## monoclinic hafnium dioxide, W_{Hf}, charge +1, spin 1/2, about C1 symmetry, nucleus: Hf with 7 O at 2.04 to 2.28 Å, 3.41 Å from the atom with the most spin
HSE06 results
remark: hardly checked against measurements for such a metal; the isotropic part lacks core polarization
principal component of A(¹⁷⁷Hf) with the smallest absolute value: 6.29 MHz
¹⁷⁷Hf A-tensor eigenvalue of intermediate magnitude: 6.91 MHz
hafnium-177 hyperfine interaction tensor eigenvalue farthest from zero: 8.57 MHz